Simulation summary

Ga$_2$Sn$_2$S$_5$ (No. 33); PBE0; ΔE$_f$ -0.66 eV atom⁻¹
Cs$_3$Nb$_2$AsSe$_{11}$ (No. 9); AM05; length of lattice vector a 15.271 Å; unit cell dimension b 14.321 Å; c 10.293 Å; crystallographic angle β 95.60 °
full-Heusler Mn$_2$VAl; GGA-PBE; length of lattice vector a 5.812 Å; vs observed: a = 5.874 Å (L21, 298 K)
C40 VSi$_2$ (No. 181); r2SCAN+D3; ΔE$_f$ -0.53 eV atom⁻¹; vs observed: formation enthalpy -125.52 kJ/mol, or -0.43364 eV/atom (298 K)
rhodochrosite (MnCO3) (R-3c), on the r2SCAN+U structure; RPA; E$_{coh}$ 5.17 eV atom⁻¹
MoSi2-type Hf2Cu (I4/mmm); GGA-PBEsol; ΔE$_f$ -0.16 eV atom⁻¹
BaFe$_{12}$O$_{19}$ (No. 194); r2SCAN0; total magnetic moment per atom 0.62 μB/atom; vs observed: saturation moment per atom 0.616 μB (M-type magnetoplumbite)
trippkeite (CuAs$_2$O$_4$); revPBE+D3; length of lattice vector a 8.630 Å; c 5.607 Å; vs observed: a = 8.55 Å (trippkeite)